Calculated properties

With HSE06, we obtain for Pt in place of Ni at the interface of NiGe(212) on Ge(001) (1.55×10¹⁴ per cm²) (remark: an idealized interface; the same calculation in r2SCAN failed its lab check) a barrier height for electrons (ΦB,n) of 0.60 eV and a Schottky barrier height for holes of 0.14 eV.

With r2SCAN with HSE06 band edges, we obtain for the interface between LaGe and Cd2SeTe(001) (remark: this method failed its lab check) a Schottky barrier to the conduction band of -0.33 eV and a Schottky barrier to the valence band of 1.42 eV.

With r2SCAN with HSE06 band edges, we obtain for Ni2Si on Si(110), with segregated Ca (remark: this method failed its lab check) a Schottky barrier to the conduction band of 0.36 eV and a Schottky barrier to the valence band of 0.76 eV.

With r2SCAN+rVV10 with HSE06 band edges, we obtain for monolayer HfS2 on Ti(0001) (remark: the sheet didn't stay whole; this method failed a lab check: a barrier's change between two contacts, against spectra) a Schottky barrier to the conduction band of 0.604 eV and a Schottky barrier to the valence band of 1.449 eV.